Computed values

1. wurtzite aluminum nitride, Pd-for-Al substitution, spin state with total moment 1 μB for defect charge +2 and 2 μB for defect charge +1: DD-r2SCAN (remark: such values missed their lab check) emission FWHM at 0 K for electron capture in charge state +2 0.54 eV
2. gas-phase ligand exchange Hf(N(CH3)2)3Cp + AlH3 → HfH(N(CH3)2)3 + AlH2Cp: ωB97M-V//ωB97X-D3(BJ) (remark: not checked against measurements) heat of reaction ΔH at 298 K 88.5 kJ/mol, ΔG$_{rxn}$ (100 °C, 1 bar) 73.6 kJ/mol, ΔG$_{rxn}$ (200 °C, 1 bar) 69.6 kJ/mol, ΔG$_{rxn}$ (300 °C, 1 bar) 65.6 kJ/mol, ΔG$_{rxn}$ (400 °C, 1 bar) 61.7 kJ/mol
3. Ni$_{3}$Si (trinickel silicide) (No. 221), I at a vacancy trap on the Si sublattice, I in 12-fold Ni coordination: r2SCAN closest I-Ni contact 2.55 Å, off-center displacement of I from the vacancy at the nearest ideal Si site 0.00 Å
4. vacancy-compensated Al-doped Pca2₁ HfO$_{2}$, Al on 12.5% of cation sites and vacancies on 3.12% of O sites, epitaxially strained to the (111) plane of the polar phase at -2% biaxial strain, in its own lowest-energy orientation, single Hf$_{28}$Al$_{4}$O$_{62}$ SQS: r2SCAN+rVV10 (remark: not checked against measurements) minimum pseudocubic lattice parameter 4.936 Å, second-longest pseudocubic lattice parameter 4.985 Å, longest pseudocubic lattice parameter 5.194 Å
5. amorphous indium gallium zinc oxide with an atomic ratio of In:Ga:Zn = 10:1:1, O atom (bonded to 4 In at 2.08 to 2.36 Å), non-defective cell, melt-quench realization 5: r2SCAN (remark: such values missed their lab check; a learned potential made the glass) ¹⁷O quadrupole coupling constant (C_Q) 3.44 MHz, EFG tensor asymmetry 0.79
6. adsorbed Si$_{2}$Cl$_{6}$ on a CoSi(100) surface terminated by cobalt and silicon and already carrying 2.6 acetylacetonate ligands per square nanometer, 1.56 nm² cell, acac: acetylacetonate: r2SCAN+rVV10//rev-vdW-DF2 (remark: the same calculation in rev-vdW-DF2 missed its lab check on clean surfaces; an adsorbed state may be short-lived; the slab's lower magnetic state isn't used; the clean surface's cell may differ in width; it binds differently on the clean surface) weakening of adsorption relative to the clean surface (positive if weaker) 1.31 eV
7. 4H-SiC (P63mc), Al on Si's site next to Cl on C's site, 4H polytype, charge -1, spin 1/2, on the hexagonal site of C and the quasi-cubic site of Si, about C1 symmetry, nucleus: Si with 4 C at 1.88 to 1.90 Å, 2.65 Å from the atom with the most spin: DD-PBE0 on HSE06 geometries ∫(ρ↑ − ρ↓) dV over the atom's Voronoi cell 0.056 electrons
8. amorphous indium-zinc oxide (5:1 In:Zn), O atom (bonded to 3 In and 1 Zn; 3.70 Å from the defect) at an O vacancy (charge +2; the missing O was bonded to 2 In and 1 Zn; nearest metals Zn at 2.1 Å, In at 2.5 Å, In at 2.5 Å, Zn at 2.6 Å and In at 3.4 Å): r2SCAN (remark: not checked against measurements; a learned potential made the glass; without the cell's charged background, about 0.2 eV higher per unit of positive charge; with the core hole its sign may differ) initial-state contribution to the O 1s binding energy shift from the average over O atoms in the defect-free film -0.13 eV, initial-state contribution to the O 1s binding energy shift, referenced to the same atom with no defect present -0.31 eV
9. a shorted capacitor of wurtzite Al0.67Sc0.33N (0001) between Mo(110) electrodes, 8 cation planes thick, ordered alloy with zigzag chains of the rarer cation, bcc Mo strained to fit the film, abrupt single-domain model, with Pt in place of the metal of the electrode's first plane at its top interface, polarized toward the top interface, at the interface that the polarization points away from: r2SCAN+rVV10 (remark: not checked against measurements; an electrode reconstructed) surface density of contacts between the film's N and the electrode's Mo 19.3 per nm², d$_{min}$(N_film–Mo_electrode) 2.07 Å, mean contact distance between the film's nitrogen and the electrode's molybdenum atoms 2.33 Å, surface density of contacts between the film's Al and the electrode's Mo 14.5 per nm², d$_{min}$(Al_film–Mo_electrode) 2.66 Å, mean contact distance between the film's aluminum and the electrode's molybdenum atoms 2.95 Å
10. pyridine adsorbed on bare β-Si3N4(10-10), molecularly adsorbed at 0.76 per nm²: r2SCAN+rVV10 (remark: the gap nearly closes, so it's sensitive to the cell and method; a bond of the surface opens) surface deformation energy 0.50 eV, deformation energy of the adsorbate 0.08 eV, E$_{int}$ between the deformed adsorbate and surface -3.31 eV, nonlocal vdW term of the adsorption energy -0.27 eV
11. W (tungsten) (No. 229), Au_W at the 1/2⟨111⟩ edge dislocation, dislocation with b = 1/2⟨111⟩ lying along ⟨112⟩ in the (110) slip plane, defect–image distance 7.7 Å along the line: PBEsol nearest-neighbor distance of Au in the bulk 2.78 Å, Löwdin charge of Au in the bulk 0.66 e
12. arsenic vacancy (V_As) in the vicinity of the HfO$_{2}$/GaAs(110) interface, site 3.1 Å inside GaAs from interface 1, where the upper (110) face of GaAs meets HfO$_{2}$, with 4 Ga nearest neighbours: HSE06 (remark: one site in one model; one charge is only metastable; the defect moves or rebonds away from this site; this method missed its lab check) ε(-1/-2) − E$_{VBM}$, GaAs 1.37 eV, trap level (-1/-2) below E$_{C}$ of GaAs -0.12 eV, Fermi level above the amorphous HfO$_{2}$ VBM at which charge states -1 and -2 have equal formation energy 4.82 eV, separation between the amorphous HfO$_{2}$ conduction-band edge and the -1/-2 trap level, E$_{C}$ − E$_{t}$ 0.74 eV
13. the gas-phase protolysis NbH3Cp2 + CH3OH → NbH2(CH3O)Cp2 + H2: transition-state theory with Eckart tunneling on PW6B95-D3(BJ)//ωB97X-D3(BJ) (remark: the same calculation in ωB97M-V missed its lab check on rates) log₁₀ of the second-order rate constant (cm³ molecule⁻¹ s⁻¹) in the infinite-pressure limit at 100 °C -33.7, log₁₀ of the second-order rate constant (cm³ molecule⁻¹ s⁻¹) in the infinite-pressure limit at 200 °C -29.6, log₁₀ of the second-order rate constant (cm³ molecule⁻¹ s⁻¹) in the infinite-pressure limit at 300 °C -26.9, log₁₀ of the second-order rate constant (cm³ molecule⁻¹ s⁻¹) in the infinite-pressure limit at 400 °C -24.9
14. amorphous In-Zn oxide (In:Zn = 1:1), In atom (bonded to 6 O at 2.09 to 2.27 Å), defect-free, quenched sample 7: HSE06 on r2SCAN geometries (remark: such values missed their lab check, which had only other elements; a learned potential made the glass) C_Q (e²qQ/h) of ¹¹⁵In 172 MHz
15. C (carbon) (No. 227), Cl at a substitutional site, q = +1: PBEsol (partly with r2SCAN force constants) + T-matrix (remark: not checked against measurements; from a small supercell, whose images affect the defect strongly; the force constants are rough) lowest frequency of resonant phonon scattering, identified from phase shifts, sharp or broad 10 THz
16. P on an Al site at the Al-terminated θ-CuAl$_{2}$(001)/Ta-terminated WC-type TaN(0001) coincidence interface, solute coverage 1 atom per 1.08 nm², 3:15 coincidence cell, 15° rotation, TaN strained 0.1% and -3.7%: r2SCAN (remark: this method missed its lab check; an idealized interface, with no sites tried inside the TaN; may depend strongly on the coverage; the host has moments that may be an artifact; the conductor would break within itself first; the fracture surfaces are metastable) Rice-Wang change in cleavage work per impurity atom (negative when embrittling), impurity left on the CuAl$_{2}$ side of the cleaved interface -1.18 eV, ΔW$_{sep}$/A, solute on the CuAl$_{2}$ fracture surface -0.18 J/m^2
17. polar orthorhombic (Pca21) HfO$_{2}$ with Y on 6.25% of the cation sites and Nb on 6.25% of the cation sites, epitaxially strained to the (001) plane of the polar phase at 0% biaxial strain, in its own lowest-energy orientation, single Hf$_{28}$Y$_{2}$Nb$_{2}$O$_{64}$ SQS: HSE06 on r2SCAN+rVV10 geometries (remark: not checked against measurements) HOMO energy relative to the polar Pca2_1 film, anion-aligned 0.00 eV, conduction band minimum relative to that of the polar Pca21 film (aligned at the anions) 0.00 eV
18. amorphous indium gallium zinc oxide with an atomic ratio of In:Ga:Zn = 3:2:1, O atom (bonded to 2 In and 2 Ga; 2.61 Å from the defect) at interstitial H (charge -1; as H on metal; nearest metals In at 1.8 Å, Ga at 2.5 Å, Zn at 2.7 Å, In at 3.0 Å and Ga at 3.1 Å): r2SCAN (remark: not checked against measurements; a learned potential made the glass; usually not the lowest form at this charge; without the cell's charged background, about 0.2 eV higher per unit of positive charge; with the core hole its sign may differ) initial-state contribution to the O 1s binding energy shift from the average over O atoms in the defect-free film -0.05 eV, initial-state contribution to the O 1s binding energy shift, referenced to the same atom with no defect present -0.49 eV
19. ferroelectric orthorhombic hafnium oxide, Sc-for-Hf substitution, charge 0, spin 1/2, about C1 symmetry, nucleus: O with 1 Sc at 2.16 Å and 2 Hf at 2.24 to 2.25 Å, with the most spin: HSE06 (remark: a lower, rearranged state exists; the electron may be partly the host's own) principal component of A(¹⁷O) with the smallest absolute value 74.9 MHz, intermediate-magnitude principal value of the ¹⁷O hyperfine tensor 75.9 MHz, ¹⁷O principal hyperfine coupling constant (largest in magnitude) -293 MHz, core contribution to the ¹⁷O Fermi contact term 105 MHz
20. clean Ge(001)-(2×1), reaction Sb(CH3)3(g) → Sb(CH3)2* + CH3* (dissociative adsorption; the two halves go to facing atoms of two dimer rows) at whichever two nearby dimer atoms give the lowest path (bare Ge and bare Ge), surface cell area 2.56 nm²: HSE06-D3(BJ)//r2SCAN+rVV10 (remark: r2SCAN+rVV10 missed its lab check on barriers) E$_{a}$ from the adsorbed state 1.20 eV, transition state energy with respect to the isolated reactants -0.55 eV, reverse barrier height E$_{b}$,rev 1.37 eV
21. Al$_{4}$Sb$_{3}$As (No. 215), B interstitial, chemically ordered alloy, elemental reservoirs (Δμ$_{i}$ = 0 for all species): r2SCAN+rVV10 with HSE06 band edges (remark: a lower state may be missing; not checked against measurements) ΔH$_{f}$ (E$_{F}$ = E$_{VBM}$ + E$_{g}$/2) 3.44 eV, most stable charge state with the Fermi level at midgap 1 e
22. amorphous indium gallium zinc oxide with an atomic ratio of In:Ga:Zn = 1:4:1, Ga atom (bonded to 4 O at 1.86 to 1.87 Å), non-defective cell, melt-quench realization 4: r2SCAN (remark: such values missed their lab check; a learned potential made the glass) ⁷¹Ga NMR quadrupolar coupling parameter C_Q 11.1 MHz, EFG tensor asymmetry 0.43
23. Sc in place of one Rh atom 4.3 Å below the Al/Rh-terminated RhAl(110) surface: rev-vdW-DF2 height h of Sc above the top atoms of the bare surface -4.23 Å, Sc displacement from the ideal lattice site 0.10 Å, nearest Sc–Al separation 2.70 Å, nearest Sc–Rh separation 2.84 Å, QTAIM charge of Sc 1.23 e, maximum relaxation distance of any host atom 0.22 Å
24. amorphous InGaZnO$_{4}$ (a-InGaZnO$_{4}$), Zn atom (bonded to 4 O; 3.50 Å from the defect) at interstitial H (charge -1; as H on metal; nearest metals Ga at 1.7 Å, Zn at 1.7 Å, Zn at 2.7 Å, Ga at 3.3 Å and Ga at 3.3 Å): LAK on r2SCAN geometries (remark: such values missed their lab check; a learned potential made the glass; usually not the lowest form at this charge; includes a lasting rearrangement of the glass) ⁶⁷Zn quadrupolar coupling constant C_Q 32.1 MHz
25. rutile (titanium dioxide), Ir-for-Ti substitution, charge +3, spin 1, about D2h symmetry, nucleus: Ti with 6 O at 1.91 to 2.09 Å, 3.65 Å from the atom with the most spin, mean of 4 alike: DD-PBE0 on HSE06 geometries (remark: not checked against measurements; the ground state is unsure) nuclear quadrupole coupling constant C$_{Q}$ of ⁴⁷Ti -22.3 MHz
26. amorphous Si$_{2}$N$_{2}$O surface with 1.7 NH$_{2}$/nm², 3.4 OH/nm² and 3.4 NH/nm², etch step (*N)(*O)2Si(OH) + H2O(g) + H2O(g) → (*O)2Si(OH)2 + *NH + H2O(g) (H2O breaking the Si-N back bond, with a second H2O as the proton's relay), Si site, reactant r(Si-O) = 1.62, 1.63, 1.63 Å and r(Si-N) = 1.71 Å, rupture of the 1.71 Å bond, A$_{cell}$ = 1.18 nm²: HSE06-D3(BJ)//r2SCAN+rVV10 (remark: r2SCAN+rVV10 missed its lab check on barriers; a higher saddle may lie on the way; a lower path may exist; its edge-sharing tetrahedra may be unusually reactive; one patch of a glass that a learned potential made; one site of one small amorphous model; the surface is metastable, as it has a lower form) E$_{a}$ (from the adsorbed state) 1.99 eV, barrier height relative to the separated reactants 0.51 eV, reverse barrier height measured from the adsorbed product state 1.35 eV
27. AbA AbA-stacked MoSSe bilayer with the lower layer ordered S-Mo-Se and the upper layer Se-Mo-S, from the bottom, biaxial strain ε = +4%, site order: bottom to top, uppercase = anion: HSE06-D3(BJ) on r2SCAN+rVV10 geometries (remark: not checked against measurements; sensitive to the layer spacing, which this method didn't relax) relative stacking energy (AbA BcB set to zero) 136.56 meV per unit cell
28. cubic boron nitride, P-for-B substitution, net charge: +1, unpaired electrons: 1: HSE06 (partly with r2SCAN force constants) + T-matrix (remark: not checked against measurements; the defect's scattering is probably a little low; a charged defect's resonance can depend on the cell's size; leaves out scattering by the defect's spin or reorientation) lowest frequency of resonant phonon scattering, identified from phase shifts, sharp or broad 13 THz
29. zircon-type ZrSiO$_{4}$, P-for-Si substitution complexed with a P-for-Si substitution, charge +1, spin 1/2, about Cs symmetry, nucleus: P with 4 O at 1.52 to 1.55 Å, part of the defect, 3.7 Å from the atom with the most spin: DD-PBE0 on HSE06 geometries (remark: this charge is never the stable one) ∫(ρ↑ − ρ↓) dV over the atom's Voronoi cell 0.008 electrons
30. the aqueous cleavage of the Si-N bond of Si(NH2)(OH)2-N(SiH3)2 (a cluster model of silicon nitride) by HO2⁻ (keeping its O-O bond), 3 further explicit waters, etchant at 1 mol/L, associative path: ωB97M-V/SMD//B3LYP-D4 (remark: this method missed its lab check; in ωB97M-V/SMD it lies below a neighboring minimum, so is no barrier from that side) ΔG$_{TS4}$ relative to the sum of the isolated reactants (H transfer, T = 25 °C) 36.3 kJ/mol
31. gas-phase protolysis WH2Cp2 + PH3 → WH(PH2)Cp2 + H2: PBE0-D3(BJ) on a saddle from the learned potential OrbMol-v2 (remark: not checked against measurements; DFT didn't confirm this saddle) saddle-point electronic energy relative to the reactant asymptote on the singlet PES (step 1 of 2) 330.3 kJ/mol, saddle-point electronic energy relative to the reactant asymptote on the singlet PES (step 2 of 2) 382.3 kJ/mol
32. the aqueous equilibrium [GeF2(H2O)] + F⁻ ⇌ [GeF3]⁻ + H2O: ωB97M-V/SMD//B3LYP-D4 with 12 explicit outer waters (remark: this method missed its lab check; the method's mean absolute error on like measurements is 2.5 log units) log stability constant (log₁₀ K) at 25 °C 3.3, ΔG°_rxn(25 °C) -18.8 kJ/mol